Calculations on a nearest-neighbor V_C–B_C pair in 4H-SiC (P63mc) (on two quasi-cubic C lattice sites, total spin moment 0 μB in the +1 charge state and 1 μB in the 0 charge state) with HISS (remark: this method missed its lab check) yield a transition level above valence band (+1/0) of 2.31 eV and a transition level below conduction band (+1/0) of 1.37 eV.
With DD-r²SCAN, we obtain for a nearest-neighbor Fe_Ga–As_N pair in wurtzite GaN (lowest formation energy configuration for each q) (remark: not checked against measurements) a transition level above valence band (+1/0) of 1.35 eV, a pressure coefficient of the transition level's height above the valence band (+1/0) of 9 meV/GPa and a pressure coefficient of the transition level's depth below the conduction band (+1/0) of 28 meV/GPa.